Computed values

Q: What does LAK on r²SCAN geometries give for an O atom (bonded to 1 In and 2 Zn; 2.59 Å from the defect) at interstitial H (charge +1; as a hydroxyl; nearest metals Zn at 2.4 Å, In at 2.5 Å, Zn at 2.6 Å, Ga at 3.3 Å and Ga at 3.7 Å) in InGaZnO₄ in a low-density amorphous state at 4.75 g/cm³ (remark: such values missed their lab check; a learned potential made the glass)?
A: The quadrupole coupling C_Q of ¹⁷O is 4.39 MHz.

Task: estimate the r²SCAN result for an O atom (bonded to 2 In and 2 Zn; 3.51 Å from the defect) at an O vacancy (charge +2; the missing O was bonded to 2 In, 1 Ga and 1 Zn; nearest metals In at 1.9 Å, Zn at 2.0 Å, Ga at 2.4 Å, In at 2.6 Å and Zn at 3.2 Å) in amorphous phase of In-Ga-Zn-O with 1:1:4 cation stoichiometry (remark: such values missed their lab check; a learned potential made the glass).
Answer: quadrupole coupling C_Q of ¹⁷O 2.76 MHz and field-gradient asymmetry η 0.12

Q: What does LAK on r²SCAN geometries give for an O atom (bonded to 3 Ga; to 2 Ga without the defect; 2.63 Å from the defect) at interstitial H (charge -1; as H on metal; nearest metals Ga at 1.6 Å, Ga at 2.4 Å, Ga at 2.6 Å, Ga at 2.9 Å and Ga at 2.9 Å) in glassy Ga₂O₃ (remark: such values missed their lab check; a learned potential made the glass; the structure isn't a minimum in HSE06; usually not the lowest form at this charge)?
A: The quadrupole coupling C_Q of ¹⁷O is 5.77 MHz.

Q: What does LAK on r²SCAN geometries give for an O atom (bonded to 4 In; 2.83 Å from the defect) at an O vacancy holding two H (charge +2; as one H on metal and a hydroxyl; the missing O was bonded to 4 In; nearest metals In at 1.9 Å, In at 2.2 Å, In at 2.3 Å, In at 2.5 Å and In at 3.7 Å) in glassy In₂O₃ (remark: such values missed their lab check; a learned potential made the glass; the sign means little, as η is near 1)?
A: The quadrupole coupling C_Q of ¹⁷O is 2.70 MHz.

Q: What does HSE06 on r²SCAN geometries give for an O atom (bonded to 3 In and 1 Ga at 2.01 to 2.28 Å) in amorphous In-Ga oxide (In:Ga = 3:1) (defect-free, quenched sample 4) (remark: such values missed their lab check; a learned potential made the glass)?
A: The quadrupole coupling C_Q of ¹⁷O is 3.50 MHz.

Q: What does r²SCAN give for an O atom (bonded to 4 Zn; 3.04 Å from the defect) at interstitial H (charge +1; as a hydroxyl; nearest metals Zn at 2.5 Å, In at 2.5 Å, Zn at 2.8 Å, In at 2.8 Å and Zn at 2.8 Å) in amorphous phase of In-Ga-Zn-O with 1:3:6 cation stoichiometry (remark: such values missed their lab check; a learned potential made the glass)?
A: The quadrupole coupling C_Q of ¹⁷O is 1.88 MHz and the field-gradient asymmetry η is 0.70.

Task: estimate the HSE06 on r²SCAN geometries result for an O atom (neighbours Ga at 1.91 Å (which has 4 O), Zn at 2.08 Å (4 O), In at 2.25 Å (5 O), In at 2.31 Å (5 O); 2.26 Å from the defect) at an O vacancy (charge +2; the missing O was bonded to 1 In and 2 Ga; nearest metals In at 2.2 Å, Ga at 2.2 Å, Ga at 2.3 Å, In at 3.4 Å and Zn at 3.4 Å) in amorphous In-Ga-Zn oxide (In:Ga:Zn = 2:3:1) (remark: such values missed their lab check; a learned potential made the glass).
Answer: quadrupole coupling C_Q of ¹⁷O -3.06 MHz and field-gradient asymmetry η 0.89

Task: estimate the LAK on r²SCAN geometries result for an O atom (bonded to 3 In and 1 Ga at 2.13 to 2.23 Å) in amorphous In-Ga oxide (In:Ga = 2:1) (defect-free, quenched sample 2) (remark: such values missed their lab check; a learned potential made the glass).
Answer: quadrupole coupling C_Q of ¹⁷O 2.47 MHz